Q: What does RPBE give for the (001) BFeNi surface [C2]?
A: The RPBE-calculated hydrogen adsorption energy ΔE_H* is -0.28 eV, the OH adsorption energy (RPBE) is -0.39 eV and the relative adsorption energy Ead(H) − Ead(OH) at the RPBE level is 0.11 eV.

Task: estimate the r²SCAN+rVV10 result for a neutral vacant Te site (Va_Te) in AgBaLiTe2 [I-4m2].
Answer: ΔM_tot per vacancy 0.00 μ_B

Q: What does HSE06 give for GeSi8Sn [I-4]?
A: The theoretical Eg^dir is 1.77 eV and the theoretical fundamental gap including spin–orbit effects is 1.07 eV.

Task: estimate the r²SCAN+rVV10 result for GeO8Se2 [P-3].
Answer: me* 0.53 m_e

Task: estimate the r²SCANh result for AgF6V [C2/m].
Answer: volume 14.5 Å³ per atom

Q: What does r2SCAN give for F6MgO6Rb4W2 [R-3m]?
A: The enthalpy of formation is -2.85 eV/atom.

Q: What does r²SCAN+rVV10 give for the (102) H3LiO6Sn2 surface [Pnma]?
A: The γ_surf is 1.14 J/m2.

Task: estimate the r²SCAN+rVV10 result for InTa8Te [I4mm].
Answer: shear modulus 48 GPa and modulus of elasticity in tension 129 GPa

Q: What does r²SCAN+rVV10 give for Ag3VS4 [Pmc21]?
A: The volume is 21.7 Å³ per atom.

Q: What does r2SCAN give for CaCeN3Ti [C2/c]?
A: The calculated density is 4.87 g/cm3, the formation energy with respect to competing phases is 58 meV per atom and the cohesive energy of the solid is 5.79 eV/atom.

Q: What does r2SCAN give for Mg4MnN6Ta [Fdd2]?
A: The volume is 9.9 Å³ per atom.

Q: What does r²SCAN+rVV10 give for the (001) surface of Hf2Zr4AgHg [Pmmm]?
A: The γ_surf is 2.11 J/m2.

Task: estimate the a fit to the RPA's screening (on r²SCAN's bands) result for MgS3TeZn3 [P3m1].
Answer: inverse screening length 1.22 Å⁻¹

Q: What does r2SCAN give for O3PbTc [R-3c]?
A: The calculated density is 9.29 g/cm3, the formation energy with respect to competing phases is 13 meV per atom and the cohesive energy of the solid is 5.02 eV/atom.

Task: estimate the r2SCAN result for the (130) C3TaTi2 surface [Immm].
Answer: work function Φ 3.87 eV

Task: estimate the DD-RSH-CAM result for AlDy2O6Sc [P21/c] (remark: 4f levels left out).
Answer: theoretical smallest vertical gap relative to the band gap Eg, both from DD-RSH-CAM 0.14 eV

Q: What does r2SCAN give for GaHfSn [Cmcm] (spin-paired calculation)?
A: The calculated density is 10.07 g/cm3, the cohesive energy of the solid is 4.43 eV/atom and the electronic density of states at the Fermi level N(EF) is 0.492 per eV per atom.

Task: estimate the r2SCAN result for Bi5Co6Mn8Si4 [Cmmm].
Answer: volume 16.8 Å³ per atom

Task: estimate the r2SCAN result for Ba2Ni2GeP [Cmc21].
Answer: maximum local magnetic moment 0.25 μ_B, spontaneous magnetization 0.00 T, magnitude of the spin polarisation P at the Fermi energy 0.00 % and ferromagnetic stabilization energy relative to the lowest competing magnetic order -6 meV per magnetic atom

Task: estimate the r2SCAN result for the (010) Ni2RuTa surface [Cmcm].
Answer: work function Φ 5.02 eV

Q: What does HSE06 give for Ge2HoNaTe4 [R-3m] (remark: 4f levels left out)?
A: The theoretical electronic band gap is 1.30 eV.

Q: What does r2SCAN give for the (100) face of SrGe (strontium monogermanide) [P212121]?
A: The γ_surf is 0.59 J/m2.

Task: estimate the r2SCAN result for IrRu2W [Ama2].
Answer: enthalpy of formation -0.23 eV/atom

Q: What does r2SCAN give for CrCsGeS3Se [R-3]?
A: The calculated density is 3.56 g/cm3, the formation energy with respect to competing phases is 40 meV per atom and the cohesive energy of the solid is 3.69 eV/atom.